free-standing wz-GaN(0001) (bulk space group P6_3mc, thickness of 7 cation layers), 2×2 cell (35 Å²), OH⁻ on the +P face and H⁺ on the −P face, 3 each, 1 Al-for-Ga substitution(s) in the outermost cation layer at the +P surface by one-shot HSE06 on r2SCAN+rVV10 orbitals and geometries (remark: the same calculation in r2SCAN+rVV10 missed its lab check) → Al segregation energy ΔE<sub>seg</sub> (mid-film reference, negative when energetically preferred) -0.516 eV per Al